Computed values

| compound | case | method | remark | quadrupole coupling C_Q of ⁶⁷Zn [MHz] |
|---|---|---|---|---|
| a-InGaZnO4 (cooling rate 3 K/ps) | Zn atom (bonded to 4 O at 1.95 to 2.06 Å), quenched structure 5, no defects | r²SCAN with semicore states | such values missed their lab check; a learned potential made the glass; the sign means little, as η is near 1 | 14.6 |